With mBEEF, we obtain for a neutral Sc-on-Rh antisite (next to 6 Ga, 6 Rh and 2 Sc) in ScRh4Ga3 [No. 47] (32-atom cell, from the pure elements) (remark: doubtful: it includes the strain energy of another functional's geometry) a formation energy of 1.48 eV.